Q: What does DFT (PBE) give for a sheet of CuGaBr4?
A: The calculated E_g^dir is 0.476 eV.

Q: What does DFT (PBEsol) give for Fe5Co2PdNi2 (P4/mmm) (at 6 GPa)?
A: The calculated bandgap is 0.00 eV.

Task: estimate the DFT (PBE) result for Pb7S4Se3 (R-3m, no. 166) (uniaxial strain ∥ [11-20]: -3%).
Answer: calculated bandgap 0.19 eV

Task: estimate the DFT (PBE) result for SrPbNd4O8 (Amm2, no. 38).
Answer: total magnetic moment per atom 0.86 μB per atom

Task: estimate the PET-OMat-S (machine-learned potential) result for ordered Mg0.5Zn0.5O (Pmn21, no. 31) (+1.6% equibiaxial strain in (001), other strain components zero).
Answer: strain-induced change in total energy 5.438 meV per atom and average in-plane stress (tensile positive) 4.289 GPa

Q: What does DFT (PBEsol) give for NiAs-type MnSb (P63/mmc) (spins alternating (10-10) planes)?
A: The electronic DOS in a window of about ±0.4 eV centered on the Fermi energy is 0.748 states/eV per atom and the maximum site-projected spin moment is 3.076 Bohr magnetons.
When MnSb (NiAs type, P63/mmc) is measured, the ordered moment is 3.3 μB (powder, for Mn, 293 K, magnetic form factor extrapolated to zero scattering vector, neutron diffraction).

Q: What does PBE+U give for Li4TiO4 (Cmcm) (remark: doubtful)?
A: The harmonic mean of the directional hole effective masses is 2.041 m_e.

Q: What does HSE03 give for SnSi5 (P21/m)?
A: The calculated E_g^dir is 0.716 eV.